crystal	space group	case	method	remark	result
Ta₃WCu₄Al₄	Cm	substitutional Ti impurity at the Ta site (TiTa) (next to 7 Al, 5 Cu, 1 Ta and 3 W), 1-in-9 replacement	r2SCAN+SOC	doubtful: it includes the strain energy of another functional's geometry	substitution energy 0.05 eV
(101) Fe₂PtPdNi₂ surface	P4/mmm	thickness t = 5.1 Å	DFT-r2SCAN	-	net magnetic moment 1.47 μB per atom